First-principles data

Within r²SCAN shifted to the HSE06 gap, tetragonal LiMgPdF6 (P42nm, No. 102) is found to have a calculated onset above band gap of 1.61 eV, an onset of direct absorption at 10 per μm of 5.72 eV, a direct absorption at 589 nm of 0.00 per μm and an efficiency of an ideal solar cell 0.5 μm thick by direct absorption of 2.4 %.